We ran ωB97X-D3(BJ) on gaseous GaFBr (name: bromofluorogallium) and found that its gallium–fluorine distance is 1.762 Å, its gallium–bromine distance is 2.299 Å and its bromine–gallium–fluorine angle is 118 deg.
We ran harmonic transition-state theory on optB88-vdW//rev-vdW-DF2 on SiHF2(ads) → SiHF(ads) + F(ads) on the Ir(211) surface (remark: the same calculation in rev-vdW-DF2 missed its lab check on barriers) and found that its decadic logarithm of the forward rate coefficient in s⁻¹ at 200 °C is 2.0, its decadic logarithm of the forward rate coefficient in s⁻¹ at 300 °C is 3.9, its decadic logarithm of the forward rate coefficient in s⁻¹ at 400 °C is 5.2 and its log10 kb (s⁻¹ per site, unit coverages) at 300 °C is 7.6.